Calculated properties

According to LDA, TiGa2 in I41/amd has a formation energy per atom of -0.52 eV/atom. According to r2SCAN, CuZr7O16 in P1 has a density ρ of 5.84 g/cm3, an energy above the lowest-energy combination of other phases of 108 meV/atom and an E_coh of 6.95 eV/atom. At the the study of doping limits (r2SCAN, against HSE06's band edges) level, Sc2TeS2 in Immm shows an n-type doping limit below the conduction band minimum of -0.22 eV, a p-type Fermi-level pinning energy above the valence-band maximum of 0.42 eV and a minimum of the electron and hole doping limits of -0.22 eV. According to r2SCAN, CuGa5Se8 in C2 has an elastic shear modulus of 28 GPa and a modulus of elasticity of 70 GPa. At the r2SCAN level, Bi7CrSi8O28 in P1 (remark: the magnetic order is undecided) shows a site magnetic moment (max.) of 2.40 μ_B, a magnetic polarization J of 0.06 T and a min(E_non-FM) − EFM of 0.0 meV per magnetic atom. At the r2SCAN, initial state alone level, YSc3O6 in P2_1/m (element: O) shows an average O 1s binding energy in the initial-state approximation of 526.43 eV and a site-to-site spread (max − min) of O 1s binding energies in the initial-state approximation of 0.44 eV. At the r2SCAN+rVV10 level, (CH7N4)(C3H2O5N5) in P-1 shows a bulk modulus B of 25 GPa. At the RPBE level, a (0 0 1)-oriented Cu2NiO3 surface in Pmmn (slab: large) (remark: relaxed again to a volume 9% larger than its try's) shows a RPBE adsorption energy of H of -0.524 eV. According to r2SCAN, He_{i} in Nb10C7 in C2/m has a single-atom helium binding energy in the host of -2.94 eV, a volume change on inserting one He atom of 4.4 Å^3 and a net spin moment change of the simulation cell after inserting one helium atom of 0.00 μ_B. At the r2SCAN level, a (0 1 0)-oriented Ta4MoFe surface in Cmmm shows a surface energy σ of 3.05 J m-2. At the r2SCAN level, a (1 3 0)-oriented Zr4GaN2 surface in Cmcm (remark: on (130), with the saddle 0.17 eV below the gas) shows a H2 dissociation barrier starting from the gas-phase molecule at the r2SCAN level of 0 eV. According to r2SCAN, Cs2AgNbS4 in Fddd has a magnetization M of 0.00 μB per atom.